Q: What does r2SCAN+rVV10 give for the reaction PH3(g) → PH2* + H* (dissociative adsorption) at two top atoms that surface each other across a trough (bare Si and bare Si) on otherwise H-saturated Si(110) (periodic surface cell, 1.25 nm²)?
A: The length of the new P-Si bond in the product is 2.28 Å and the length of the new H-Si bond in the product is 1.49 Å.